Compound, Space group, Case, Method, Remark, Result
V₂MoCu, "P4/nmm, #129", -, r²SCAN, -, atomic volume 13.4 Å³/atom
YRh2NiB, P4/mmm, -, GAM, -, atomic volume 14.0 Å³/atom
K₂Tl₂Se₃S, "Fmm2, #42", -, PBEsol, doubtful, static dielectric constant 13.0
BaLaZn4, P6/mmm, -, BLYP, -, atomic volume 26.6 Å³/atom
RbInO2, R3m, -, PBEsol, -, atomic volume 15.5 Å³/atom
Rb2KBr3, P-3m1, -, PBEsol, -, frequency of the lowest Γ-point optical mode (negative values denote imaginary frequencies) 46.93 1/cm
Ga4PN2Sb, P-4m2, -, r²SCAN-L, -, atomic volume 17.3 Å³/atom
Sn₃Ge₈Pb, "P3m1, #156", -, MACE-MPA-0 (machine-learned potential), -, c44 22.31 GPa; Hill-averaged Poisson ratio 0.301; longitudinal wave speed cL in a polycrystal 3.895 km/s; transverse acoustic velocity vT in polycrystalline form 2.078 km/s; Debye temperature derived from elastic moduli 228.6 K
Ti₂Ru₃IrAl₂, "I4̄m2, #119", -, vdW-DF3-opt1, -, calculated bandgap energy 0.00 eV
Sc3C, R-3m, -, PBEsol, -, ΔHf -0.30 eV atom⁻¹
Sc₂Te₂S, "C2/c, #15", -, PET-OMAD-S (machine-learned potential), -, K0 47 GPa
TiIrRuGe, "I4̄m2, #119", with the lattice vectors of TiIrCoGe, r²SCAN, without LO-TO splitting, maximum zone-center phonon frequency (no LO-TO splitting) 309 1/cm
Rb₂BeO₂, "I4/mmm, #139", -, PBEsol, -, Debye temperature derived from elastic moduli 217.2 K
SrCaPt₂Ge₆, "Amm2, #38", with the lattice vectors of BaSrPt₂Ge₆, PBEsol, -, average nearest-neighbor distance 2.655 Å; average of the 17 shortest interatomic distances from the Ca site 3.419 Å
Hg2WMoN4, P-6m2, -, MACE-MPA-0 (machine-learned potential), doubtful: it relaxed to a cell whose proportions differ from the given one's by over 8%, frequency of the lowest Γ-point optical mode (negative values denote imaginary frequencies) -36.90 1/cm
CaNi₂Ga, "R3̄m, #166", -, PBEsol, -, electronic density of states near the Fermi level (within about 0.2 eV) 0.628 states/eV per atom; mean magnitude of the group velocity on the Fermi surface 4.446 10⁵ m/s; GH 33.46 GPa; VRH-averaged elastic modulus E 87.39 GPa; c11 185.1 GPa; c12 82.64 GPa
CdSbP, "C2, #5", uniaxially strained by +0.5% along [100], r²SCAN, without LO-TO splitting, maximum zone-center phonon frequency (no LO-TO splitting) 419 1/cm
TiCuAl, P4/nmm, on the lattice of VCuAl, r²SCAN, -, electronic density of states near the Fermi level (within about 0.2 eV) 0.697 states/eV per atom; Drude plasma energy ħω_p averaged over directions 4.099 eV; Drude plasma frequency for light polarized in the basal plane 4.445 eV; c-axis Drude plasma frequency 3.299 eV; direction-averaged ρλ 12.16 10⁻¹⁶ Ω m²; resistivity–mean free path product in the basal plane 10.67 10⁻¹⁶ Ω m²
Sr₂IrNi, "R3m, #160", -, rVV10, -, frequency of the lowest Γ-point optical mode (negative values denote imaginary frequencies) 78.37 1/cm
ZnScZr₂, "P4mm, #99", -, MACE-MPA-0 (machine-learned potential), -, K0 74 GPa
RbNbSe3, Cmc21, "+2% biaxial strain in the (001) plane, other dimensions held", r²SCANh, -, calculated Eg (direct) 0.643 eV
Zr₄RhCu, "Cmmm, #65", -, HSE06, -, atomic volume 19.2 Å³/atom
NaBe₄P₃, "R3̄m, #166", -, MS1, -, hole conductivity effective mass (directional harmonic mean) 0.456 m0
AuGa₂AlAs₄, "I4̄2m, #121", -, HSE06, -, frequency of the lowest Γ-point optical mode (negative values denote imaginary frequencies) 54.06 1/cm